First-principles data

Task: estimate the r2SCAN result for AgV3O8 (P2_1/m).
Answer: static dielectric constant 42

Q: What does HSEsol give for Li2MgGeTe4 (I-4)?
A: The static dielectric constant is 8.